Calculated properties

ZnAuRuV [F-43m, no. 216] by BLYP -> net magnetization 0.35 μB/atom